PET-MAD-S 1.6 (machine-learned potential) predicts that ScTaB2 in Pmn21, #31 (+1.5% uniaxial strain along [010]) has an atomic volume of 12.1 A^3/atom.
rVV10 gives ordered TaReSe0.5Te3.5 in P3m1, #156 a heat of formation of -0.02 eV/atom.
r²SCAN predicts that D023 ZrAl3 in I4/mmm (at 8 GPa) has a calculated Eg of 0.00 eV. As measured, ZrAl3 (tetragonal, I4/mmm) at ambient pressure has a band gap of 0 eV (a metal, no gap).
GGA-PBEsol gives ZrNb2N3 in P-3m1, #164 a DOS near EF (about ±0.2 eV) of 0.403 states/eV per atom.
GGA-PBE predicts that ordered Sn0.125Ge0.875 in Pmm2, #25 has an atomic volume of 25.3 A^3/atom.
GGA-PBE gives InGaAl2P4 in P-4m2 a harmonic average of the effective mass of holes over crystal directions of 0.264 mₑ.
GGA-PBE gives ordered NiSi0.75Ge0.25 in Pm, #6 (+2% uniaxial strain along [100]) (remark: doubtful: the k-mesh, or the interpolation on it, may be too coarse) a DOS near EF (about ±0.2 eV) of 0.279 states/eV per atom.
rev-vdW-DF2 predicts that GeSi2C2 in R3m (at 0.5 GPa) has a (V − V0)/V0 of -0.505 %.
PBE+D3 gives Sb3AsSe3 in R3m, #160 (+2.4% uniaxial strain along [1-100], other dimensions held) (remark: doubtful) a harmonic average of the effective mass of holes over crystal directions of 0.766 mₑ.
GGA-PBEsol predicts that NbN in Fm-3m (at 3 GPa) has a unit-cell edge length a of 4.359 Å, a theoretical density of 8.576 g/cm³, an average nearest-neighbour interatomic distance of 2.179 Å, a shortest N–X distance (X in the first shell) of 2.179 Å, a longest N bond length in the first coordination shell of 2.179 Å and a (V − V0)/V0 of -0.873 %. Measurements on NbN (B1 (rock-salt), Fm-3m) at ambient pressure find a = 4.38 Å. Measurements on NbN (fcc, Fm-3m) at ambient pressure find a density of 8.47 g/cm³.
GGA-PBEsol gives FeCo5 in P-3m1, #164 a DOS near EF (about ±0.2 eV) of 1.106 states/eV per atom, a spin polarisation of the electronic states near the Fermi level of -66.58 % and a maximum local spin moment of 2.380 Bohr magnetons.
GGA-PBE predicts that PtPdSi2 in P21/m, #11 (+1.2% uniaxial strain along [001]) has a DOS near EF (about ±0.2 eV) of 0.264 states/eV per atom.
GGA-PBE predicts that Pb2CoCdO4 in P4/mmm, #123 has a DOS near EF (about ±0.2 eV) of 0.577 states/eV per atom, a spin polarisation of the electronic states near the Fermi level of -60.35 % and a maximum local spin moment of 1.756 Bohr magnetons.
DFT-LDA gives CoPd2Ni in P4/mmm (+3% biaxial strain in the (110) plane, other dimensions held) a magnetic moment of 0.84 μB per atom.
MACE-MPA-0 (machine-learned potential) predicts that Na2BiSbO6 in R3, #146 has a lowest optical phonon frequency at Γ (imaginary shown as negative) of 115.4 1/cm.
r²SCAN predicts that PbTiO3 (lead titanium oxide) in Pm-3m, #221 (on the lattice of BaTiO3) has a calculated Eg of 1.99 eV.
PET-OMat-S (machine-learned potential) predicts that TiNbMo2 in C2/m, #12 has a K0 of 188 GPa.
SevenNet-l3i5 (machine-learned potential) predicts that NiAg in R-3m (+1.5% uniaxial strain along [0001], other dimensions held) has an E(ε) − E(0) of 1.985 meV/atom and a σ (uniaxial, tension positive) of 2.832 GPa.
GGA-PBEsol predicts that NaBaTiNbO6 in F-43m, #216 has a heat of formation of -2.92 eV/atom.
HSEsol gives B2NP in P3m1, #156 a calculated lowest direct bandgap of 1.803 eV.
GGA-PBE gives FePt2Cu in Pmmm, #47 (-2% uniaxial strain along [010]) a calculated Eg of 0.00 eV.
GGA-PBE gives ordered Hf0.25Ti0.75N in C2/m, #12 (+3% biaxial strain in the (001) plane) an atomic volume of 10.6 A^3/atom.
PET-OMat-S (machine-learned potential) predicts that HfZrNbN3 in P-3m1, #164 (+3% biaxial strain in the (0001) plane) has an atomic volume of 12.0 A^3/atom.
GGA-PBEsol gives Ba2ZnWO6 in Fm-3m (-1.2% uniaxial strain along [110]) (remark: doubtful) a conduction-band effective mass of 1.44 mₑ.
SevenNet-l3i5 (machine-learned potential) gives ordered Ga0.75Al0.25N in Cm, #8 (-1% biaxial strain in the (010) plane) an atomic volume of 11.3 A^3/atom.
PET-OMAD-S (machine-learned potential) gives Ca2NH (dicalcium nitride hydride) in P-3m1, #164 (+3% shear strain between [11-20] and [1-100]) a lowest optical phonon frequency at Γ (imaginary shown as negative) of 177.7 1/cm.
GGA-PBE predicts that Sr2CoWO6 (strontium cobalt tungstate) in Fm-3m, #225 (at 2 GPa) has a unit-cell edge length a of 7.937 Å, a theoretical density of 6.829 g/cm³, an average nearest-neighbour interatomic distance of 2.118 Å and an avg. NN distance at the Co site (6 neighbors) of 2.036 Å.
MEAM (force field) gives TiCo in R-3m, #166 (remark: doubtful: it relaxed to a cell whose proportions differ from the given one's by over 8%) an atomic volume of 13.3 A^3/atom.
GGA-PBE gives CaMnPb2 in I-4m2, #119 an atomic volume of 27.0 A^3/atom.
HSE06@PBE predicts that ordered Cs0.5Rb0.5PbBr3 in P4/mmm, #123 (on the lattice of CsRbPb2I6) has a calculated lowest direct bandgap of 2.757 eV.
DFT-LDA predicts that NiFe in R-3m, #166 (remark: doubtful) has a magnetic moment of 1.44 μB per atom. As measured, Fe0.5Ni0.5 (alloy, Fm-3m) has a saturation moment per atom of 1.56 μB (single crystal, 300 K, disordered, volume magnetization).
r²SCAN predicts that PtAl in R-3m, #166 has a theoretical density of 12.47 g/cm³, an average nearest-neighbour interatomic distance of 2.625 Å, a unit-cell edge length a of 2.910 Å, a lattice parameter c of 12.10 Å and a shortest interatomic distance involving Pt of 2.625 Å. Experimentally, PtAl (P213) has a density of 12.8 g/cm³ (X-ray).